Simulation summary

Crystal	Symmetry	Functional	Result
Li2BrCl	P3m1	r2SCAN meta-GGA	D$_{calc}$ 2.36 g/cc; ΔE vs. competing phases 8 meV atom⁻¹; cohesive energy 3.34 eV/atom
Cu$_3$POSe$_3$	No. 8	HSE06 hybrid DFT	total magnetic moment per atom 0.00 μB per atom